Calculated properties

PBEsol predicts that cubic thallium tantalum selenide (I-43m) has a share of the positive part of the expansion at 300 K that modes with a negative Grüneisen parameter cancel, by PBEsol of 0.0 %.